First-principles data

| Crystal | Symmetry | System | Method | Work function [eV] |
|---|---|---|---|---|
| Zr3Ti2Fe2Pd4Sn5 | P42/nmc | (101) surface | r2SCAN | 4.2 |